Crystal; Space group; System; Theory; Remark; Result
BH2 adsorbed on a (10-15) ruthenium surface already carrying 1.8 acetylacetonate groups per square nanometer; -; 1.69 nm² cell, acac: acetylacetonate; rev-vdW-DF2; -; "net Bader charge of the adsorbate -0.19 e; ΔΦ (after minus before adsorption) 0.34 eV; wavenumber of the stiffest harmonic adsorbate mode 1812 cm⁻¹"
perovskite SrTiO3 with 1 Bi for Sr and 1 Sc for Ti in 8 formula units; -; one quasi-random cell, stress-free, space group R3; DD-PBE0 on r2SCAN+rVV10 geometries; not checked against measurements; calculated VBM–CBM gap 3.96 eV
m-hafnium oxide; -; Lu at the Hf position paired with In at the Hf position (Lu_Hf–In_Hf), charge -1, spin 1/2, about C1 symmetry, nucleus: O with 2 Hf at 2.00 to 2.09 Å and 1 Lu at 2.15 Å, 2.83 Å from the atom with the most spin; PBEsol on HSE06 geometries; this charge is never the stable one; "¹⁷O hyperfine coupling (Axx + Ayy + Azz)/3 -4.60 MHz; anisotropic part b of the ¹⁷O hyperfine interaction (A∥ = a_iso + 2b) -7.31 MHz; ¹⁷O quadrupole coupling constant 1.13 MHz; N↑ − N↓ in the atom's Voronoi cell 0.046 electrons"
amorphous In-Ga-O with In:Ga = 1:2; -; "O atom (bonded to 3 In and 1 Ga; 3.12 Å from the defect) at interstitial H (charge -1; as H on metal; nearest metals Ga at 1.7 Å, In at 1.9 Å, Ga at 3.0 Å, Ga at 3.3 Å and In at 3.3 Å)"; HSE06 on r2SCAN geometries; "such values missed their lab check; a learned potential made the glass; usually not the lowest form at this charge"; ¹⁷O quadrupole coupling C_Q (eQV_zz/h) -2.97 MHz
amorphous In-Ga-Zn oxide (In:Ga:Zn = 2:3:1); -; "O atom (bonded to 2 Ga; 2.88 Å from the defect) at an O vacancy holding one H (charge +1; as H on metal; the missing O was bonded to 2 In, 1 Ga and 1 Zn; nearest metals Ga at 2.1 Å, In at 2.2 Å, Zn at 2.3 Å, In at 2.9 Å and Ga at 3.5 Å)"; r²SCAN; "such values missed their lab check; a learned potential made the glass"; "¹⁷O quadrupole coupling C_Q (eQV_zz/h) -4.88 MHz; asymmetry parameter η of the electric field gradient tensor 0.69"
the reaction Al(dmap)Cl* → Al(dmap)* + Cl* on Al-terminated NiAl(100); -; dmap: 1-dimethylamino-2-propoxide; optB88-vdW//rev-vdW-DF2; this method puts whole depositions too far uphill; reaction energy for separately adsorbed reactants and products -0.13 eV
clean W(110); -; C atom (bonded to 2 H and 2 C) of intact adsorbed Si(nPr)Cl3, coverage 0.88 per nm²; r2SCAN ΔSCF on r2SCAN+rVV10 geometries; "not checked against measurements; at best metastable, as a reacted form is lower"; "core-level C 1s binding-energy shift (relative to C bonded to 2 H and 2 C in gaseous Si(nPr)Cl3, after adding the adsorbate-free surface's work function) -0.88 eV; initial-state part of the C 1s shift (relative to C bonded to 2 H and 2 C in gaseous Si(nPr)Cl3, after adding the adsorbate-free surface's work function) 0.91 eV; final-state (screening) part of the C 1s shift (relative to C bonded to 2 H and 2 C in gaseous Si(nPr)Cl3, after adding the adsorbate-free surface's work function) -1.79 eV"
gas-phase dissociation Hf(NMe2)3(OSiH3)⁻ → Hf(NMe2)2(OSiH3) + NMe2⁻; -; -; ωB97M-V//ωB97X-D3(BJ); "not checked against measurements; the ion is at best metastable"; dissociation energy at 0 K 3.10 eV
shorted parallel-plate capacitor made of (0001)-oriented WZ Al0.67Sc0.33N and (111)-oriented, titanium-terminated TiN electrodes; -; 8 cation planes thick, ordered alloy with zigzag chains of the rarer cation, rock-salt TiN strained to fit the film, single domain, with 1/3 O added for each outermost cation at its top interface, polarized toward the top interface; LDA on r2SCAN+rVV10 geometries; "the same calculation in HSE06 missed its lab check; the electrode is strained by up to 5.6%"; "electron injection barrier at the electrode from which the polarization points away 0.46 eV; electron injection barrier at the electrode to which the polarization points 1.24 eV; hole Schottky barrier height with polarization pointing away from the interface 2.36 eV; Φp (P pointing toward the interface) 1.58 eV"
Si (silicon); Fd-3m, no. 227; Si interstitial at the vacancy-type Frank partial, Burgers vector 1/3⟨111⟩, line along ⟨110⟩, fault plane (111), core structure: 5/7 ring, with every atom fourfold, one defect per 15.4 Å of line; HSE06 on r2SCAN geometries; "the same calculation in r2SCAN missed its lab check; may include the metastable core's own relaxation"; "segregation energy to the dislocation with EF at VBM + 0.17 eV, sign chosen so that positive means attraction 2.01 eV; segregation energy to the dislocation with EF at VBM + 0.92 eV, sign chosen so that positive means attraction 3.12 eV"
cadmium substituted into the Σ9 (221)[1-10] symmetric tilt grain boundary of fcc aluminum; -; one Cd atom per 0.48 nm² of boundary, pulled along its normal at 0 K with the lateral lattice held, 80-site bicrystal 5.6 Å across at its narrowest with boundaries 14 Å apart, strain counted from the clean bicrystal's length, tension positive; r²SCAN; -; "normal traction at 0% strain -0.8 GPa; normal traction at 3% strain 2.7 GPa; normal traction at 6% strain 5.1 GPa; normal traction at 9% strain 6.9 GPa; normal traction at 12% strain 7.3 GPa; normal traction at 15% strain 7.8 GPa"
(001) facet of monoclinic ZrO2 hydroxylated to 7.5 bridging OH sites per nm²; -; "band of the rock of CH3 bonded to Si (the highest in wavenumber of 3 such; 3 modes per cell) at the reacting site after the step O-H* + SiMe3(NMe2) → O-SiMe3* + HNMe2, 1.1 nm² cell"; PBEsol; "such values missed their lab check in r2SCAN+rVV10; the product may have lower forms"; intensity-weighted band center in the harmonic approximation 823 cm⁻¹
bare β-Ga2O3(010); -; ordered monolayer of C6H6O (R-OH → RO* + H*, R = phenyl, H* on a surface anion), 4.37 molecules per nm², 3 per cell; rev-vdW-DF2; this kind of calculation missed its lab check; molecular layer thickness, taken as the vertical distance from the uncoated surface's top atom to the layer's top atom, H not counted 5.0 Å
bare Ni(111); -; ordered monolayer of the carboxylic acid C13H26O2 (R-COOH → RCOO* + ½ H2, R = dodecyl), 5.5 molecules per nm², 2 per cell; rev-vdW-DF2; not checked against measurements; "monolayer formation energy per molecule from the uncoated substrate and the vapor (negative values favorable) -1.75 eV; SAM formation energy per area vs the unfunctionalized surface and gas-phase precursor (favorable when negative) -9.6 eV/nm²; bare-surface work function Φ0 5.37 eV"
La/P co-substituted Pca2₁ HfO2 (La on 3.12% of cation sites, P on 3.12% of cation sites); -; stress-free, one quasi-random Hf30LaPO64 cell; r2SCAN+rVV10; -; "effective number of nearest neighbors of O 3.2; mean O bond length 2.091 Å"
IrH(CO)4* → Ir(CO)4* + H* on Ir(111) precovered with 7.8 O/nm²; -; 1.03 nm² cell; harmonic transition-state theory on r2SCAN+rVV10//rev-vdW-DF2; "the same calculation in rev-vdW-DF2 missed its lab check on clean surfaces' barriers; the layer rearranges into a higher form than its reference, and a lower one may exist; an adsorbed state may be short-lived; may be too fast, as any rise to the separated fragments isn't counted"; "log10 k_fwd (s⁻¹) at 200 °C 12.5; log10 k_fwd (s⁻¹) at 300 °C 12.6; log10 k_fwd (s⁻¹) at 400 °C 12.6"
amorphous multicomponent oxide with In, Ga and Zn cations in a mole ratio of 1:1:4; -; "O atom (bonded to 1 In and 3 Zn; 3.35 Å from the defect) at an O vacancy (charge 0; the missing O was bonded to 4 Zn; nearest metals Zn at 1.6 Å, Zn at 1.7 Å, Zn at 1.8 Å, Zn at 1.8 Å and Ga at 3.5 Å)"; LAK on r2SCAN geometries; "such values missed their lab check; a learned potential made the glass"; ¹⁷O quadrupole coupling C_Q (eQV_zz/h) -2.68 MHz
ZnInGaO4 (indium gallium zinc oxide); R3m, no. 160; Ce at the Ga position (Ce_Ga), ordered model, charge +1, no free-carrier scattering, 1e20 defects/cm³, averaged over directions; PBEsol (partly with r2SCAN force constants) + T-matrix and Boltzmann transport; "the same calculation in r2SCAN missed its lab check on dopants that give free carriers; the real, disordered material conducts heat much less well"; lattice thermal conductivity κL at 300 K in the mass-only approximation for defect scattering 21.3 W/(m·K)
single Ti atom adsorbed on Au(111); -; -; r2SCAN+rVV10; "this method missed its lab check on metal adatoms; the adatom is metastable, as it's lower once it enters or rearranges the surface"; adsorption energy referenced to the isolated gas-phase atom (negative if bound) -3.605 eV
zinc blende Al0.67Sc0.33N with C on 2.08% of the anion sites and O on 2.08% of the anion sites; -; stress-free, one quasi-random Al32Sc16CN46O cell; LDA; the same calculation in HSE06 missed its lab check; calculated VBM–CBM gap (counting any defect levels) 2.17 eV
RuSi (ruthenium monosilicide); Pm-3m, no. 221; in uniaxial strain normal to (111), lateral lattice held; RPBE; past the first instability in r2SCAN; "tensile stress (true) at 9% extension 20.2 GPa; tensile stress (true) at 12% extension 23.6 GPa; tensile stress (true) at 15% extension 26.0 GPa; tensile stress (true) at 18% extension 27.6 GPa; tensile stress (true) at 21% extension 28.6 GPa; tensile stress (true) at 24% extension 29.2 GPa"
SiH2I2 adsorbed on Si-terminated tetragonal WSi2(112) precovered with 6.4 CH per nm²; -; 1.24 nm² cell; r2SCAN+rVV10//rev-vdW-DF2; "the same calculation in rev-vdW-DF2 missed its lab check on clean surfaces; the surface itself rearranges"; "adsorption energy E_ads (negative = bound) -0.62 eV; E_ads − E_ads(clean surface), positive if weaker 0.04 eV"
ScAl; Pm-3m; Ti on Al's site; RPBE on r2SCAN geometries; not checked against measurements; solution energy of Ti relative to bulk Ti and bulk Al 0.39 eV
hydroxylated α-Al2O3(0001) surface with 15.3 bridging OH groups per nm²; -; "Zr atom (in ClZr; bonded to Cl, and to 3 O of the surface) of the adsorbed product of the step O-H* + (O)2ZrCl2* → (O)3ZrCl* + HCl (earlier: ZrCl4 binds at O-H and loses Cl as HCl, then the grafted group loses Cl as HCl to another O-H), coverage 0.73 per nm²"; r2SCAN ΔSCF on r2SCAN+rVV10 geometries; "not checked against measurements; the product may have lower forms; less sure for a transition metal in a compound"; "Zr 3d5/2 core-level shift with respect to Zr bound to 4 Cl atoms in gaseous ZrCl4 -3.88 eV; Zr 3d5/2 binding-energy shift excluding final-state relaxation, relative to Zr coordinated to 4 Cl in gaseous ZrCl4 -3.28 eV; screening term in ΔEB(Zr 3d5/2) relative to Zr bound to 4 Cl in ZrCl4(g) -0.60 eV"
RuTi; Pm-3m; In on Ti's site; r²SCAN; not checked against measurements; solution energy of In relative to bulk In and bulk Ti 1.27 eV
amorphous In-Ga-O with In:Ga = 2:1; -; O atom (bonded to 2 In and 1 Ga at 1.82 to 2.22 Å), defect-free, quenched sample 4; r2SCAN with semicore states; "such values missed their lab check; a learned potential made the glass; the sign means little, as η is near 1"; ¹⁷O quadrupole coupling C_Q (eQV_zz/h) -6.04 MHz
the transition state of the gas-phase ligand exchange Sn(CH3)4 + Si(CH3)3(N(CH3)2) → Sn(N(CH3)2)(CH3)3 + Si(CH3)4; -; singlet path; ωB97X-D3(BJ); -; "absolute value of the imaginary frequency 195 cm⁻¹; Hirshfeld partial charge summed over the first reactant's atoms -0.05 e"
diffusion of boron in bulk rhodium; -; -; RPBE; the same calculation in r2SCAN missed its lab check; Em of interstitial B 2.04 eV
amorphous SiO2 with a surface OH density of 4.1 nm⁻²; -; "band of the Si-O stretch of O bonded to Hf and Si (mixed with the Si-O stretch of OH bonded to Si; the lower in wavenumber of 2 such; 4 modes per cell) at the reacting site after the step O-H* + (O)2Hf(C5H5)(NMe2)* → (O)3Hf(C5H5)* + HNMe2 (earlier: HfCp(NMe2)3 binds at O-H and loses NMe2 as HNMe2, then the grafted group loses NMe2 as HNMe2 to another O-H), 1.5 nm² cell"; r2SCAN+rVV10; "one small patch, and a learned potential made the glass; the product may have lower forms"; "mean bond distance of the stretching bonds 1.617 Å; Cartesian force constant of the bonded pair projected onto the bond axis 25.5 eV/Å²; relative weight of the specified vibration in the band 42 %"
O dangling bond (one Hf back-bond) near the a-HfO2/1L-WS2 interface; -; 1.4 Å into the amorphous HfO2 from interface 1, total charge 0, reaction: O-H → bare O + H on a nearby anion; r2SCAN+rVV10; "one path at one site in one model; not checked against measurements"; barrier for the forward reaction 0.69 eV
adsorbed CH2CNH on the Al/Cu-terminated (001) facet of the η2 phase of CuAl (lattice parameters a > c > b); -; -; RPBE//rev-vdW-DF2; the same calculation in rev-vdW-DF2 missed its lab check; "adsorption energy E_ads (negative = bound) -2.01 eV; E_form (ref. CH4(g), NH3(g), H2(g)) 2.41 eV"
amorphous In-Ga-Zn oxide (In:Ga:Zn = 3:2:1); -; "O atom (bonded to 1 In and 2 Ga; 3.09 Å from the defect) at an O vacancy (charge 0; the missing O was bonded to 1 In, 1 Ga and 1 Zn; nearest metals Zn at 1.6 Å, Ga at 1.6 Å, In at 2.2 Å, Ga at 3.2 Å and Ga at 3.7 Å)"; r²SCAN; "not checked against measurements; a learned potential made the glass; with the core hole its sign may differ"; "O 1s binding energy shift in the initial-state approximation, relative to the O mean in the pristine film 0.26 eV; initial-state O 1s core-level binding energy shift relative to the same atom in the defect-free structure -0.04 eV"